Calculated properties

| Compound | Symmetry | System | Theory | Li s contribution to the monolayer valence band maximum [%] | Be s contribution to the monolayer conduction band minimum [%] | Be p-projected share of the lowest unoccupied states of the isolated monolayer [%] | F s contribution to the monolayer conduction band minimum [%] | F p-projected share of the lowest unoccupied states of the isolated monolayer [%] | K s contribution to the monolayer conduction band minimum [%] |
|---|---|---|---|---|---|---|---|---|---|
| Be6 F17 K3 Li2 | R3 | orbitals: Be F K Li | r2SCAN+rVV10 | 0.0 | 5 | 3 | 17 | 2 | 58 |